Simulation summary

Crystal; Symmetry; System; Method; Remark; Result
Si(100)-(2×1) with coadsorbed OH and H (one pair per dimer, all OH along one edge of the dimer row); -; "band of the Si-O stretch of O bonded to Mo and Si (mixed with the symmetric Mo-O stretch of O bonded to Mo and Si; the higher in wavenumber of 2 such; one mode per cell) at the reacting site after the step O-H* + O-MoO2Cl* → (O)2MoO2* + HCl (earlier: MoO2Cl2 binds at O-H and loses Cl as HCl), simulation cell of 1.2 nm²"; GGA-PBEsol; the product may have lower forms; mean length of the stretching bonds 1.698 Å
clean Ru(0001); -; "C atom (bonded to 3 H and N; one of 6 alike) of intact adsorbed ZrCp(NMe2)3, coverage = 0.99/nm2"; r2SCAN ΔSCF on r2SCAN+rVV10 geometries; "not checked against measurements; partly dissociated, with a bond stretched by over 18%"; "core-level C 1s binding-energy shift (relative to C bonded to 3 H and N in gaseous ZrCp(NMe2)3, after adding the adsorbate-free surface's work function) -0.05 eV; initial-state part of the C 1s shift (relative to C bonded to 3 H and N in gaseous ZrCp(NMe2)3, after adding the adsorbate-free surface's work function) 2.10 eV; final-state (screening) part of the C 1s shift (relative to C bonded to 3 H and N in gaseous ZrCp(NMe2)3, after adding the adsorbate-free surface's work function) -2.15 eV"
zinc-blende silicon carbide; -; manganese interstitial defect, charge state +1; HSE; -; on-site force constant of Mn (in any direction) 38.2 eV/Å²
initially bare rutile SnO2(110) surface at HBr coverage of 1.6 nm⁻²; -; cell area 1.29 nm²; HSE06//r2SCAN+rVV10; sensitive to the slab's thickness; "highest occupied level of the slab's upper half (relative to vacuum) -8.43 eV; lowest unoccupied level of the slab's upper half (relative to vacuum) -6.05 eV"
amorphous Ga-Zn oxide (Ga:Zn = 5:1); -; "O atom (bonded to 3 Ga; 2.70 Å from the defect) at interstitial H (charge -1; as H on metal; nearest metals Zn at 1.7 Å, Ga at 1.7 Å, Zn at 2.5 Å, Ga at 2.9 Å and Ga at 3.1 Å)"; r²SCAN; "not checked against measurements; a learned potential made the glass; usually not the lowest form at this charge; without the cell's charged background, about 0.2 eV higher per unit of positive charge; with the core hole its sign may differ"; "initial-state O 1s binding-energy shift (relative to its element's mean in the defect-free film) -0.04 eV; initial-state O 1s binding-energy shift (relative to the same atom without the defect) 0.29 eV"
reaction Ir(C2H4)2(Cp)* → Ir(cyclo[CCHCHCHCH])(C2H4)2* + H* on Ir(211); -; -; harmonic transition-state theory on RPBE//rev-vdW-DF2; "an adsorbate's ring lies on the surface, and has nearly left its metal; the barrier may be far too high, as the path may not begin at the reactant's lowest pose; it probably has a faster way to split"; "log10 of the forward rate constant in s⁻¹ (200 °C) -2.7; log10 of the forward rate constant in s⁻¹ (300 °C) -0.2; log10 of the forward rate constant in s⁻¹ (400 °C) 1.6; log10 of the backward rate constant in s⁻¹ (300 °C, per site at unit coverages) -7.1"
C interstitial at the coincidence-lattice interface between Al3Sc(111) and N-terminated TiN(111); -; 1 solute per 0.87 nm², 1:4 surface unit cell match, twist angle 0°, TiN strain -3.4% and -3.4%; r²SCAN; "this method missed its lab check; an idealized interface, with no sites tried inside the TiN; the conductor would break within itself first"; "Rice-Wang change in the work of separation per solute atom (negative if embrittling) (solute on the TiN fracture surface) -0.76 eV; change in the work of separation per area (solute on the TiN fracture surface) -0.14 J/m²"
2H-MoTe2; P63/mmc; Gd on Mo's site; r2SCAN+rVV10 with HSE06 band edges; "a charge may not be stable; this method missed its lab check; 4f levels left out"; "transition level above valence band (-2/-3) 1.06 eV; transition level below conduction band (-2/-3) 0.13 eV"
the gas-phase oxidative addition Rh(acac)(CO) + PH3 → RhH(acac)(PH2)(CO); -; acac: acetylacetonate; ωB97X-D3(BJ); the bond is only partly broken in the product; "P-H distance (broken bond, in the product) 1.73 Å; P-H Mayer bond order (broken bond, in the product) 0.45; Rh-P distance (new bond in the product) 2.32 Å; Rh-P Mayer bond order (new bond in the product) 0.81; Rh-H distance (new bond in the product) 1.59 Å; Rh-H Mayer bond order (new bond in the product) 0.56"
OH on TaSi2(10-12) with Si termination and an O precoverage of 11.8 per nm²; -; A = 1.53 nm²; r2SCAN+rVV10//rev-vdW-DF2; "the same calculation in rev-vdW-DF2 missed its lab check on clean surfaces; the surface itself rearranges; the layer rearranges into a lower form than its reference; the layer has a lower arrangement that the search missed"; "formation energy (against H2O(g) and H2(g)) -2.34 eV; change in adsorption energy from the clean surface (positive if weaker) -1.07 eV"
Cl_S-doped cubic ZnS (F-43m) at 3.12% S-site occupancy (8.0×10^20 cm^-3); -; neutral dopants arranged periodically, fixed undoped r2SCAN cell, without spin-orbit interaction; LAK on r2SCAN geometries; not checked against measurements; "shift of the valence band edge on doping (aligned at the host's cores) -0.060 eV; spectral weight kept by the valence band edge 97 %; share of the valence band edge on Cl 0.6 %; shift of the conduction band edge on doping (aligned at the host's cores) -0.095 eV; spectral weight kept by the conduction band edge 98 %; share of the conduction band edge on Cl 1.9 %"
wurtzite Ga0.67Sc0.33N(0001) thin film sandwiched between CoAl(110) electrodes under short-circuit conditions; -; abrupt-interface single-domain slab with 8 cation planes, minority cations forming ordered zigzag chains, film lattice imposed in plane on CsCl-type CoAl; r2SCAN+rVV10; "not checked against measurements; the electrode is strained by up to 6.6%"; out-of-plane electric field in the film (negative if it opposes the polarization) 4.4 MV/cm
alpha-quartz silicon dioxide; P3_221; cadmium dopant on a silicon site, charge +1, spin 3/2, about C1 symmetry, nucleus: Si with 4 O at 1.60 to 1.67 Å, 1.67 Å from the atom with the most spin; r2SCAN on HSE06 geometries; a lower, rearranged state exists; net spin on the atom (in its Voronoi cell) 0.000 electrons
the gas-phase dissociative ionization e⁻ + MoCl2(NCMe)2 → MoCl(NCMe)2⁺ (rearranged) + Cl + 2 e⁻; -; NCMe: acetonitrile; ωB97M-V//ωB97X-D3(BJ); not checked against measurements; thermochemical threshold energy at 0 K 9.66 eV
Pmc21 MgZnO2 doped with 1.3×10^21 cm^-3 Mo on Zn sites (6.25% substitution); -; ordered alloy, periodic array of neutral dopants, at the undoped r2SCAN lattice, site symmetry 1, no spin-orbit coupling; HSE06 on r2SCAN geometries; "not checked against measurements; another form is close in energy, and other methods may prefer it; one dopant per cell can't show mixed charge states"; number of free carriers per dopant in the host's bands 0.00
niobium mononitride; P-6m2; cadmium diffusing by the vacancy mechanism, substituting for N, as a complex with a vacant N site; PBEsol on r2SCAN geometries; "not checked against measurements; an upper bound; a structure wasn't relaxed in its final electronic state; activation energies built on it missed their lab check"; "migration barrier (within the (001) plane) 2.77 eV; upper bound on the migration barrier (in all three dimensions) 4.28 eV; top of the highest hop in which the guest moves (above the lowest guest-vacancy pair) 1.35 eV"
pristine NiAl(110); -; ordered monolayer of the thiol C6HF5S (R-SH → RS* + ½ H2, R = pentafluorophenyl); r2SCAN+rVV10 on rev-vdW-DF2 geometries; "not checked against measurements; a small difference, which magnifies errors"; "reaction energy per added molecule (on going from 2.89 to 3.46 per nm², negative if favourable) -1.6 eV; reaction energy per added molecule (on going from 3.46 to 4.33 per nm², negative if favourable) -1.3 eV"
amorphous In-Ga mixed oxide with a molar In-to-Ga ratio of 2:1; -; 48 In atoms, undefected host, quenched structure no. 4; r2SCAN with semicore states; "such values missed their lab check, which had only other elements; a learned potential made the glass"; "mean size of the quadrupole coupling C_Q of ¹¹⁵In (over all) 230 MHz; mean size of the quadrupole coupling C_Q of ¹¹⁵In (over the 17 bonded to 5 O) 270 MHz; mean size of the quadrupole coupling C_Q of ¹¹⁵In (over the 27 bonded to 6 O) 205 MHz; mean size of the quadrupole coupling C_Q of ¹¹⁵In (over the 4 bonded to 7 O) 232 MHz"
clean TiN(100) surface; -; "C atom (in C4H12HfN2; bonded to 3 H and N; C-N 1.46 Å; one of 3 alike) of the adsorbed product of the step Hf(NMe2)3* → Hf(NMe2)2* + NMe2* (earlier: Hf(NMe2)4 dissociates at its bond to NMe2), coverage = 0.86/nm2"; r2SCAN on r2SCAN+rVV10 geometries; "the program warned about the relaxation's electronic state; the product may have lower forms"; "Bader charge of C (ground state) 0.35 e; Bader charge of C (with the core hole, counting its charge) -0.83 e; adsorbate's gain of Bader electrons with the core hole (which overstates the charge transfer) 0.65; range of the initial-state C 1s shifts over the like atoms (highest less lowest) 0.14 eV"
Al(dmap)Cl adsorbed on Al/Cu-terminated θ-CuAl2(101); -; dmap: 1-dimethylamino-2-propoxide; rev-vdW-DF2; -; "shortest bond from adsorbate Al to surface Cu 2.33 Å; shortest bond from adsorbate Al to surface Al 2.87 Å; shortest bond from adsorbate O to surface Al 1.89 Å; longest C-C bond length within the adsorbate 1.54 Å; Al-O bond length within the adsorbate 1.88 Å; C-O bond length within the adsorbate 1.45 Å"
rock salt-type GaN:Be,Ge (12.5% Be, 12.5% Ge, relative to all cations); -; zero stress, one Ga36Be6Ge6N48 special quasirandom structure (SQS); LDA; not checked against measurements; lattice constant a 4.173 Å
an O vacancy with 2 N in place of 2 O beside it near the interface of amorphous Al2O3 on amorphous InGaZnO4; -; 0.4 Å into the amorphous Al2O3 from interface 2; r²SCAN; "one site in one model; includes a wider rearrangement of the stack; a lower state of another sort isn't counted; an unsure charge correction; a lower structure may be missing; involves a charge at which two N have bonded as N2 or its anion; not checked against measurements"; passivation reaction energy (negative if exothermic) exchanging atoms with N2 molecules and O2 molecules (Fermi level at mid-gap of amorphous InGaZnO4) 5.55 eV
molybdenum monocarbide; P-6m2; palladium interstitial defect; optB86b-vdW on r2SCAN geometries; "not checked against measurements; it pushes an atom of C off its site"; solution energy (against bulk Pd) 9.33 eV
IrAl3 (10-10) surface; P6_3/mmc; Na3As-type structure, 18.5 Å slab, relaxed in the 1×1 cell, a cut that shares one atomic plane's atoms between the two sides, with Al outermost on both sides, for the outermost Al atom; r²SCAN; -; "outward displacement from the bulk site -0.06 Å; lateral displacement from the bulk site 0.00 Å; Bader charge 1.38 e; shortest Al-Ir distance 2.45 Å"